First-principles data

## corundum V2O3 [No. 167]
rev-vdW-DF2 results
remark: open d shells are described poorly without a U
energy difference E(Ia-3) − E(this phase): 0.074 eV/atom

## ferroelectric orthorhombic ZrO2, C at an interstitial site (C_{i})
r²SCAN with HSE06 band edges results
remark: a lower state may be missing
ZPL position for hole capture by a center of charge +3: 2.87 eV
Franck–Condon shift for hole capture at charge +3: 1.83 eV
⟨ħω⟩ (h⁺ capture, initial q = +3): 83 meV
Huang–Rhys factor S (lower bound, hole capture, q = +3): 21.9
crossing-point barrier for nonradiative multiphonon hole capture by the center in charge state +3: 0.15 eV
emission FWHM at room temperature for hole capture in charge state +3: 0.96 eV

## an O vacancy in amorphous In-Ga-Zn oxide (In:Ga:Zn = 3:2:1), 174-atom sample no. 4
HSE06 (relaxed in HSE06) + transition-state theory with r²SCAN prefactors results
remark: a learned potential made the glass; not checked against measurements; corrected for the glass's own relaxation; a lower path may be missing
E_a from an Arrhenius fit of the defect diffusivity over 100–400 °C, charge state +2: 1.60 eV
base-10 logarithm of the diffusivity prefactor D_0 in cm²/s in the +2 charge state, 100–400 °C: -1.0

## the aqueous cleavage of the Si-F bond of Si(OH)3-F by HO2⁻ (keeping its O-O bond), 3 further explicit waters, etchant at 1 mol/L, associative path
DLPNO-CCSD(T)/CBS//B3LYP-D4 plus ωB97M-V/SMD solvation results
remark: this method missed its lab check
ΔG‡ at 25 °C (maximum rise in G from the reactants or any prior minimum): 33.0 kJ/mol
common logarithm of the transition-state theory (TST) rate per bond per second in 1 molar etchant at 25 °C: 7.0